First-principles data

orthorhombic As1 Ca1 P1 Zn2 (space group Pnma, #62) by DFT-r2SCAN -> hole mass in the heaviest direction 2.95 mₑ, holes' distance to the next band at their edge 0.16 eV, electrons' least distance to the next band, among the states near their edge 0.00 eV, holes' least distance to the next band, among the states near their edge 0.06 eV, mean mass of the heavier carrier 0.40 mₑ
triclinic Be1 C1 N2 (space group P1, #1) by r2SCAN+rVV10 -> hole mass in the heaviest direction 8.87 mₑ, holes' distance to the next band at their edge 1.04 eV, electrons' least distance to the next band, among the states near their edge 4.29 eV, least vertical distance from the holes' band to the next, near its edge 0.86 eV
MgZnO2 (space group R-3m) by DFT-r2SCAN -> hole mass in the heaviest direction 33.857 mₑ, holes' distance to the next band at their edge 0.00 eV
tetragonal I3 Li1 (space group P4$_{2}$/m, #84) by DFT-r2SCAN -> hole mass in the heaviest direction 2.41 mₑ, density-of-states mass of the holes 1.80 mₑ, holes' distance to the next band at their edge 0.61 eV, holes' least distance to the next band, among the states near their edge 0.33 eV, limited density-of-states mass of the electrons 2.98 mₑ
cubic Au1 Rb1 (space group Pm$\bar{3}$m, #221) by r2SCAN+rVV10 -> hole mass in the heaviest direction 0.17 mₑ, holes' distance to the next band at their edge 2.54 eV, electrons' least distance to the next band, among the states near their edge 4.40 eV, holes' least distance to the next band, among the states near their edge 2.44 eV
Ba3SnS4 (space group R3m) by r2SCAN+rVV10 -> hole mass in the heaviest direction 0.50 mₑ, holes' distance to the next band at their edge 2.15 eV, electrons' least distance to the next band, among the states near their edge 0.00 eV, holes' least distance to the next band, among the states near their edge 1.97 eV
orthorhombic InS by DFT-r2SCAN -> hole mass in the heaviest direction 0.87 mₑ, holes' distance to the next band at their edge 0.97 eV, electrons' least distance to the next band, among the states near their edge 0.64 eV, holes' least distance to the next band, among the states near their edge 0.57 eV, limited density-of-states mass of the electrons in r2SCAN 0.48 mₑ
orthorhombic O3 Sn1 Sr1 (space group Imma, #74) by DFT-r2SCAN -> hole mass in the heaviest direction 3.25 mₑ, holes' distance to the next band at their edge 0.54 eV, least vertical distance from the electrons' band to the next, near its edge 3.79 eV, holes' least distance to the next band, among the states near their edge 0.14 eV
rhombohedral Al3 C3 Y1 (space group R3m, #160) by r2SCAN+rVV10 -> hole mass in the heaviest direction 1.33 mₑ, holes' distance to the next band at their edge 0.22 eV, electrons' least distance to the next band, among the states near their edge 1.59 eV, holes' least distance to the next band, among the states near their edge 0.00 eV, mean mass of the heavier carrier 0.66 mₑ, contrast between the electrons' and the holes' directions 9.0
cubic Br6 Hf1 Tl2 (space group Fm$\bar{3}$m, #225) by r2SCAN+rVV10 -> hole mass in the heaviest direction 1.29 mₑ, holes' distance to the next band at their edge 0.49 eV, electrons' least distance to the next band, among the states near their edge 0.00 eV, holes' least distance to the next band, among the states near their edge 0.00 eV, mean mass of the heavier carrier 1.61 mₑ, ratio of the heavier carrier's mean mass to the lighter one's 1.25
monoclinic In1 S2 Tl1 (space group C2/c, #15) by r2SCAN+rVV10 -> hole mass in the heaviest direction 0.84 mₑ, holes' distance to the next band at their edge 0.71 eV, electrons' least distance to the next band, among the states near their edge 0.15 eV, holes' least distance to the next band, among the states near their edge 0.53 eV, distance from the electrons' edge to the other spin's 0.00 eV, distance from the holes' edge to the other spin's 0.00 eV
orthorhombic As2 Br1 Cl1 Hg4 (space group Pmma, #51) by r2SCAN+rVV10 -> hole mass in the heaviest direction 3.60 mₑ, holes' distance to the next band at their edge 0.20 eV, electrons' least distance to the next band, among the states near their edge 1.03 eV, holes' least distance to the next band, among the states near their edge 0.00 eV, distance from the electrons' edge to the other spin's 0.00 eV, distance from the holes' edge to the other spin's 0.00 eV
tetragonal As1 Li1 Mn1 (space group P4/nmm, #129) by r2SCAN+rVV10 -> hole mass in the heaviest direction 8.59 mₑ, holes' distance to the next band at their edge 0.00 eV, electrons' least distance to the next band, among the states near their edge 0.00 eV, holes' least distance to the next band, among the states near their edge 0.00 eV
huanzalaite (MgWO$_{4}$) by DFT-r2SCAN -> hole mass in the heaviest direction 4.79 mₑ, holes' distance to the next band at their edge 0.23 eV, electrons' least distance to the next band, among the states near their edge 0.32 eV, holes' least distance to the next band, among the states near their edge 0.00 eV
monoclinic P2 S6 Zn2 (space group C2/m, #12) by r2SCAN+rVV10 -> hole mass in the heaviest direction 5.71 mₑ, holes' distance to the next band at their edge 0.74 eV, least vertical distance from the electrons' band to the next, near its edge 1.14 eV, holes' least distance to the next band, among the states near their edge 0.40 eV
orthorhombic Ag1 Cl5 Cs2 Pb1 (space group Ima2, #46) by DFT-r2SCAN -> hole mass in the heaviest direction 34.44 mₑ, holes' distance to the next band at their edge 0.02 eV, electrons' least distance to the next band, among the states near their edge 0.00 eV, holes' least distance to the next band, among the states near their edge 0.00 eV, distance from the electrons' edge to the other spin's 0.00 eV, distance from the holes' edge to the other spin's 0.00 eV
CaHI (space group P4/nmm) by DFT-r2SCAN -> hole mass in the heaviest direction 2.16 mₑ, holes' distance to the next band at their edge 0.44 eV, electrons' least distance to the next band, among the states near their edge 0.00 eV, holes' least distance to the next band, among the states near their edge 0.33 eV, mean hole mass within the layers in r2SCAN 2.16 mₑ
Li2SnO3 (space group C2/c) by DFT-r2SCAN -> hole mass in the heaviest direction 10.08 mₑ, holes' distance to the next band at their edge 0.22 eV, electrons' least distance to the next band, among the states near their edge 3.89 eV, holes' least distance to the next band, among the states near their edge 0.09 eV, distance from the electrons' edge to the other spin's 0.00 eV, distance from the holes' edge to the other spin's 0.00 eV
tetragonal As2 Ba1 Cd2 (space group I4/mmm, #139) by DFT-r2SCAN -> hole mass in the heaviest direction 1.15 mₑ, density-of-states mass of the holes 0.42 mₑ, holes' distance to the next band at their edge 0.56 eV, holes' least distance to the next band, among the states near their edge 0.47 eV, contrast between the electrons' and the holes' directions 70.8, mean mass of the heavier carrier 0.30 mₑ
orthorhombic Ag1 Pt3 Sb3 Zr2 (space group Imm2, #44) by r2SCAN+rVV10 -> hole mass in the heaviest direction 3.01 mₑ, holes' distance to the next band at their edge 0.34 eV, electrons' least distance to the next band, among the states near their edge 0.43 eV, holes' least distance to the next band, among the states near their edge 0.25 eV, mean mass of the heavier carrier 0.74 mₑ
rhombohedral Ca3 Ge1 Se4 (space group R3m, #160) by r2SCAN+rVV10 -> hole mass in the heaviest direction 0.27 mₑ, holes' distance to the next band at their edge 2.13 eV, electrons' least distance to the next band, among the states near their edge 0.42 eV, holes' least distance to the next band, among the states near their edge 2.00 eV, distance from the electrons' edge to the other spin's 0.00 eV, distance from the holes' edge to the other spin's 0.00 eV
orthorhombic O4 Tl3 V1 (space group Imm2, #44) by DFT-r2SCAN -> hole mass in the heaviest direction 1.78 mₑ, holes' distance to the next band at their edge 1.31 eV, electrons' least distance to the next band, among the states near their edge 0.28 eV, holes' least distance to the next band, among the states near their edge 1.03 eV, distance from the electrons' edge to the other spin's 0.00 eV, distance from the holes' edge to the other spin's 0.00 eV
orthorhombic I1 Nb1 O2 (space group Pnma, #62) by r2SCAN+rVV10 -> hole mass in the heaviest direction 2.48 mₑ, holes' distance to the next band at their edge 0.13 eV, electrons' least distance to the next band, among the states near their edge 0.00 eV, holes' least distance to the next band, among the states near their edge 0.00 eV, mean electron mass within the layers 0.59 mₑ
monoclinic Ca1 Ge1 Se2 (space group Pm, #6) by r2SCAN+rVV10 -> hole mass in the heaviest direction 0.63 mₑ, holes' distance to the next band at their edge 2.04 eV, electrons' least distance to the next band, among the states near their edge 0.47 eV, holes' least distance to the next band, among the states near their edge 1.92 eV, distance from the electrons' edge to the other spin's 0.00 eV, distance from the holes' edge to the other spin's 0.00 eV
HgMoO4 (space group C2/c) by DFT-r2SCAN -> hole mass in the heaviest direction 3.07 mₑ, holes' distance to the next band at their edge 0.07 eV, electrons' least distance to the next band, among the states near their edge 0.08 eV, holes' least distance to the next band, among the states near their edge 0.00 eV, mean mass of the heavier carrier 1.62 mₑ, ratio of the heavier carrier's mean mass to the lighter one's 1.88
cubic Ag1 Sb1 Se2 (space group Fd$\bar{3}$m, #227) by DFT-r2SCAN -> hole mass in the heaviest direction 0.36 mₑ, holes' distance to the next band at their edge 0.01 eV, electrons' least distance to the next band, among the states near their edge 0.00 eV, holes' least distance to the next band, among the states near their edge 0.00 eV, greatest mass of either carrier in any direction 0.36 mₑ
galena (PbS) (space group Fm-3m) by r2SCAN+rVV10 -> hole mass in the heaviest direction 0.16 mₑ, holes' distance to the next band at their edge 1.92 eV, electrons' least distance to the next band, among the states near their edge 1.50 eV, holes' least distance to the next band, among the states near their edge 1.82 eV; vs observed: hole mass 0.1 m_e
orthorhombic Ba2 N1 O3 Ta1 (space group Immm, #71) by a calculation of effective masses (r2SCAN on HSE06's structure, without spin-orbit coupling) -> hole mass in the heaviest direction 46.83 mₑ, holes' distance to the next band at their edge 0.80 eV, electrons' least distance to the next band, among the states near their edge 1.02 eV, holes' least distance to the next band, among the states near their edge 0.69 eV, distance from the electrons' edge to the other spin's 0.00 eV, distance from the holes' edge to the other spin's 0.00 eV
tetragonal TlReO$_{4}$ by DFT-r2SCAN -> hole mass in the heaviest direction 2.55 mₑ, holes' distance to the next band at their edge 0.78 eV, electrons' least distance to the next band, among the states near their edge 0.36 eV, holes' least distance to the next band, among the states near their edge 0.34 eV, distance from the electrons' edge to the other spin's 0.00 eV, distance from the holes' edge to the other spin's 0.00 eV
Ca2MnZnSb2F2 (space group P-4m2) by DFT-r2SCAN (remark: or more) -> hole mass in the heaviest direction 50 mₑ
trigonal Ag1 Br6 In1 Mg1 (space group P312, #149) by DFT-r2SCAN -> hole mass in the heaviest direction 1.78 mₑ, holes' distance to the next band at their edge 0.39 eV, electrons' least distance to the next band, among the states near their edge 2.18 eV, holes' least distance to the next band, among the states near their edge 0.00 eV, mean hole mass within the layers in r2SCAN 1.78 mₑ
ScSI (space group Pmmn) by DFT-r2SCAN -> hole mass in the heaviest direction 1.24 mₑ, holes' distance to the next band at their edge 0.35 eV, electrons' least distance to the next band, among the states near their edge 0.00 eV, holes' least distance to the next band, among the states near their edge 0.28 eV, distance from the electrons' edge to the other spin's 0.00 eV, distance from the holes' edge to the other spin's 0.00 eV